- LaAu2As2 [I4/mmm]: r²SCAN magnitude of e²qQ/h at the As site 130 MHz, frequency of the uppermost As NQR line 64.8 MHz
- LaPuN2I [P21/m]: r²SCAN magnitude of e²qQ/h at the I site 139 MHz, frequency of the uppermost I NQR line 41.3 MHz
- Ca2PdZn3Al4 [P-4m2]: r²SCAN magnitude of e²qQ/h at the Pd site 30.0 MHz, frequency of the uppermost Pd NQR line 9.01 MHz
- Pd2CuGa [P4/mmm]: r²SCAN magnitude of e²qQ/h at the Cu site 17.3 MHz, frequency of the uppermost Cu NQR line 8.66 MHz, Ga-site Vzz -0.89 ×10²¹ V/m², EFG asymmetry (Ga) 0.00, magnitude of e²qQ/h at the Ga site 3.66 MHz, frequency of the uppermost Ga NQR line 1.83 MHz
- BaCoAl4Si2 [P4/mmm]: r²SCAN magnitude of e²qQ/h at the Co site 22.2 MHz, frequency of the uppermost Co NQR line 4.76 MHz, Al-site Vzz 2.58 ×10²¹ V/m², EFG asymmetry (Al) 0.54, magnitude of e²qQ/h at the Al site 9.13 MHz, frequency of the uppermost Al NQR line 2.61 MHz
- ScInSnI6 [P312]: r2SCAN+rVV10 magnitude of e²qQ/h at the I site 409 MHz, frequency of the uppermost I NQR line 122 MHz
- SrAl2Te4 [Cccm]: r2SCAN+rVV10 magnitude of e²qQ/h at the Al site 1.37 MHz, frequency of the uppermost Al NQR line 0.396 MHz
- Ca3Cu2O4Br2 [I4/mmm]: r2SCAN+U+rVV10 magnitude of e²qQ/h at the O site 6.19 MHz, frequency of the uppermost O NQR line 1.82 MHz, Br-site Vzz -0.98 ×10²¹ V/m², EFG asymmetry (Br) 0.00, magnitude of e²qQ/h at the Br site 7.29 MHz, frequency of the uppermost Br NQR line 3.64 MHz
- CaRu2GeAs [I4mm]: r²SCAN magnitude of e²qQ/h at the Ru site 41.4 MHz, frequency of the uppermost Ru NQR line 12.3 MHz, Ge-site Vzz 10.2 ×10²¹ V/m², EFG asymmetry (Ge) 0.00, magnitude of e²qQ/h at the Ge site 48.4 MHz, frequency of the uppermost Ge NQR line 8.06 MHz
- Sr2Au6Al3 [R-3c]: r²SCAN magnitude of e²qQ/h at the Al site 4.84 MHz, frequency of the uppermost Al NQR line 1.38 MHz
- CrMoSiO6 [P42nm]: r2SCAN+U magnitude of e²qQ/h at the Mo site 6.15 MHz, frequency of the uppermost Mo NQR line 1.79 MHz, Si-site Vzz 0.70 ×10²¹ V/m², EFG asymmetry (Si) 0.32
- Hg2ZrS2 [P-3m1]: r2SCAN+rVV10 magnitude of e²qQ/h at the S site 1.67 MHz, frequency of the uppermost S NQR line 0.834 MHz
- BaCu2InSe4 [I-42m]: r2SCAN+rVV10 magnitude of e²qQ/h at the Cu site 10.4 MHz, frequency of the uppermost Cu NQR line 5.18 MHz, In-site Vzz -3.56 ×10²¹ V/m², EFG asymmetry (In) 0.00, magnitude of e²qQ/h at the In site 66.4 MHz, frequency of the uppermost In NQR line 11.1 MHz
- SrEu(CN2)I2 [Cm]: r²SCAN magnitude of e²qQ/h at the Eu site 171 MHz, frequency of the uppermost Eu NQR line 47.4 MHz, C-site Vzz -4.17 ×10²¹ V/m², EFG asymmetry (C) 0.05
- CsLiSrI4 [P21/m]: r2SCAN+rVV10 magnitude of e²qQ/h at the Li site 0.022 MHz, frequency of the uppermost Li NQR line 0.011 MHz, Sr-site Vzz -3.68 ×10²¹ V/m², EFG asymmetry (Sr) 0.89, magnitude of e²qQ/h at the Sr site 27.2 MHz, frequency of the uppermost Sr NQR line 4.22 MHz
- SrNiAs [P63/mmc]: r²SCAN magnitude of e²qQ/h at the As site 16.9 MHz, frequency of the uppermost As NQR line 8.44 MHz
- TaV2W3Mo6 [Cmmm]: r²SCAN magnitude of e²qQ/h at the V site 0.550 MHz, frequency of the uppermost V NQR line 0.117 MHz
- SrScBS4 [P21/m]: r²SCAN magnitude of e²qQ/h at the Sc site 17.4 MHz, frequency of the uppermost Sc NQR line 3.48 MHz, B-site Vzz 0.24 ×10²¹ V/m², EFG asymmetry (B) 0.56, magnitude of e²qQ/h at the B site 0.240 MHz, frequency of the uppermost B NQR line 0.126 MHz
- SrMgAg2Al [I-4m2]: r²SCAN magnitude of e²qQ/h at the Al site 2.59 MHz, frequency of the uppermost Al NQR line 0.776 MHz
- MnPd2Ag [I4/mmm]: r²SCAN magnitude of e²qQ/h at the Pd site 78.9 MHz, frequency of the uppermost Pd NQR line 23.7 MHz, Ag-site Vzz -3.86 ×10²¹ V/m², EFG asymmetry (Ag) 0.00
- Ti4NbAl [Cmcm]: r²SCAN magnitude of e²qQ/h at the Al site 4.07 MHz, frequency of the uppermost Al NQR line 1.20 MHz
- AlTiN2 [P4/mmm]: r²SCAN magnitude of e²qQ/h at the Ti site 12.8 MHz, frequency of the uppermost Ti NQR line 2.73 MHz
- CsSc(CO3)2 [C2/c]: r²SCAN magnitude of e²qQ/h at the Sc site 12.8 MHz, frequency of the uppermost Sc NQR line 2.74 MHz, C-site Vzz 2.78 ×10²¹ V/m², EFG asymmetry (C) 0.08
- CaNbGe3 [P63/mmc]: r²SCAN magnitude of e²qQ/h at the Nb site 57.0 MHz, frequency of the uppermost Nb NQR line 9.51 MHz, Ge-site Vzz 3.78 ×10²¹ V/m², EFG asymmetry (Ge) 0.12, magnitude of e²qQ/h at the Ge site 17.9 MHz, frequency of the uppermost Ge NQR line 2.98 MHz
- Au2ZnAl [C2/m]: r²SCAN magnitude of e²qQ/h at the Al site 0.973 MHz, frequency of the uppermost Al NQR line 0.258 MHz
- SrScIn2 [P4/mmm]: r²SCAN magnitude of e²qQ/h at the Sc site 11.8 MHz, frequency of the uppermost Sc NQR line 2.52 MHz, In-site Vzz -0.20 ×10²¹ V/m², EFG asymmetry (In) 0.00, magnitude of e²qQ/h at the In site 3.68 MHz, frequency of the uppermost In NQR line 0.614 MHz
- TiRhPdZn [I-4m2]: r²SCAN magnitude of e²qQ/h at the Zn site 4.15 MHz, frequency of the uppermost Zn NQR line 1.24 MHz
- ZrTi2NiPd3As4 [Pm]: r²SCAN magnitude of e²qQ/h at the Ni site 5.91 MHz, frequency of the uppermost Ni NQR line 3.41 MHz
- HfCoAl2 [Cmcm]: r²SCAN magnitude of e²qQ/h at the Co site 29.7 MHz, frequency of the uppermost Co NQR line 6.25 MHz, Al-site Vzz 1.83 ×10²¹ V/m², EFG asymmetry (Al) 0.11, magnitude of e²qQ/h at the Al site 6.48 MHz, frequency of the uppermost Al NQR line 1.94 MHz
- CrMnRh6 [P-6m2]: r²SCAN magnitude of e²qQ/h at the Mn site 3.58 MHz, frequency of the uppermost Mn NQR line 0.973 MHz
- Rb2GeCl5F [I4mm]: r2SCAN+rVV10 magnitude of e²qQ/h at the Ge site 15.2 MHz, frequency of the uppermost Ge NQR line 2.54 MHz, F-site Vzz 15.4 ×10²¹ V/m², EFG asymmetry (F) 0.00
- LaEuAu2 [P21/m]: r²SCAN magnitude of e²qQ/h at the Eu site 161 MHz, frequency of the uppermost Eu NQR line 44.4 MHz